Simulation summary

Compound & Case & Theory & Remark & O 1s BE shift vs. mean O BE of the defect-free film [eV] \\
\hline
reduced-density amorphous InGaZnO4 (ρ = 5.24 g cm⁻³) & O atom (of a hydroxyl; neighbours Zn at 1.95 Å (which has 4 O), In at 2.19 Å (6 O); H at 0.963 Å; 0.96 Å from the defect) at interstitial H (charge -1; as a hydroxyl; nearest metals Zn at 2.5 Å, Ga at 2.7 Å, In at 2.9 Å, Ga at 3.3 Å and Ga at 3.6 Å) & HSE06 ΔSCF on r²SCAN geometries & a learned potential made the glass; metals trap two of the electrons, and in HSE06 such forms are almost never as stable as charge +1; includes a lasting rearrangement of the glass; without the cell's charged background, about 0.2 eV higher per unit of positive charge & 0.88 \\